Simulation summary

## GdCu (Pm3̄m), at 4 GPa
LDA results
spin polarisation of the electronic states near the Fermi level: -8.24 %
maximum atom-resolved spin moment: 6.940 μB

## TiReTe₄ (P6̄m2), at 3 GPa
rVV10 results
spin polarisation of the electronic states near the Fermi level: 9.29 %
maximum atom-resolved spin moment: 0.214 μB

## FeCoB (Ima2), +1.5% biaxial strain in the (001) plane, other dimensions held
LDA results
spin polarisation of the electronic states near the Fermi level: -28.62 %
maximum atom-resolved spin moment: 1.823 μB
ΔE vs. the undeformed cell: 7.210 meV/atom
mean in-plane normal stress in the tension-positive convention: 9.323 GPa

## VFeC (P3m1)
GGA-PBEsol results
remark: doubtful
spin polarisation of the electronic states near the Fermi level: 13.48 %

## VGe₃ (Pm3̄n), -0.75% uniaxial strain along [111]
GGA-PBE results
remark: doubtful
spin polarisation of the electronic states near the Fermi level: -36.80 %

## SrRu₂GeO₆ (P4/mmm), at 2 GPa
revPBE results
spin polarisation of the electronic states near the Fermi level: -2.65 %

## Pb₂FeNbO₆ (P4/mmm), +2.4% biaxial strain in the (001) plane
GGA-PBE results
remark: not the ground state
spin polarisation of the electronic states near the Fermi level: -39.37 %
maximum atom-resolved spin moment: 3.488 μB
ΔE vs. the undeformed cell: 11.50 meV/atom
mean in-plane normal stress in the tension-positive convention: 5.748 GPa
expt.: unstrained PbFe0.5Nb0.5O3 (alloy, rhombohedral perovskite, R3): ordered moment 0.8 μB (polycrystal, for Fe, 77 K, neutron diffraction)

## SbFeNi₂O₆ (R3)
GGA-PBE results
spin polarisation of the electronic states near the Fermi level: -99.59 %
maximum atom-resolved spin moment: 1.488 μB